Compound & Symmetry & Functional & Modulus of rigidity (G) [GPa] & Young modulus [GPa] \\
\hline
NaZn$_4$Sb$_3$ & P$\bar{6}$m2, No. 187 & r²SCAN & 13 & 34 \\